| crystal | symmetry | functional | result |
|---|---|---|---|
| InGa4As5 | I-4m2 | DFT (r2SCAN) | lattice parameter a 4.066 Å; lattice constant c 28.84 Å; crystallographic density D$_{x}$ 5.352 g cm⁻³; mean nearest-neighbour distance 2.478 Å |
| MoTi$_{2}$B$_{6}$ | P6/mmm, No. 191 | DFT (r2SCAN) | calculated energy band gap 0.00 eV |